Calculated properties

| formula | case | theory | remark | result |
|---|---|---|---|---|
| a free-standing (-111) film of 6 cation layers cut from monoclinic (P21/c) ZrO2 | with 2 H2O taken up on each face, doped with 1 Al for Zr and 1 interstitial H per 44 Å² cell, dopants in the middle layers | LDA on r2SCAN+rVV10 geometries | not checked against measurements | solution energy (corundum and H₂O consumed, monoclinic ZrO₂ formed) 0.923 eV per Al |
| a free-standing (111) film of 6 cation layers cut from monoclinic (P21/c) HfO2 | bare, doped with 2 Al for Hf and 1 O vacancy per 49 Å² cell, dopants in the outermost cation layer | LDA on r2SCAN+rVV10 geometries | not checked against measurements | solution energy relative to corundum and monoclinic HfO₂ 0.721 eV per Al; doping-induced change in the vacuum level difference (dopant-side surface minus opposite surface) 0.21 eV |